Simulation summary

La3GaSi3 (Imm2) | r2SCAN | shear modulus G 49 GPa | Young's modulus (Y) 121 GPa
ThReB4 (Cmmm) | r2SCAN+rVV10 | shear modulus G 200 GPa | Young's modulus (Y) 473 GPa
K2Zn3Se4 (Ibam) | r2SCAN+rVV10 | shear modulus G 14 GPa | Young's modulus (Y) 36 GPa
CoGa2O4 (Fd-3m) | r2SCAN | shear modulus G 80 GPa | Young's modulus (Y) 212 GPa
ZrFeGe2 (Pbam) | r2SCAN | shear modulus G 80 GPa | Young's modulus (Y) 200 GPa
perovskite calcium hafnate | PBEsol | shear modulus G 97 GPa | Young's modulus (Y) 243 GPa
ZrNb5C6 (C2/m) | LDA | shear modulus G 217 GPa | Young's modulus (Y) 530 GPa
ZnAu2SnTe3S (Cc) | r2SCAN+rVV10 | shear modulus G 12 GPa | Young's modulus (Y) 32 GPa
barium-I | r2SCAN | shear modulus G 6 GPa | Young's modulus (Y) 15 GPa; vs experiment: shear modulus 5 GPa, Young's modulus 12.7 GPa (293 K, low reliability)
BaCrN2 (P4/nmm) | r2SCAN | shear modulus G 44 GPa | Young's modulus (Y) 118 GPa
MoSb2 (C2/m) | r2SCAN | shear modulus G 73 GPa | Young's modulus (Y) 180 GPa
Sc6O (R-3) | r2SCAN+rVV10 | shear modulus G 41 GPa | Young's modulus (Y) 104 GPa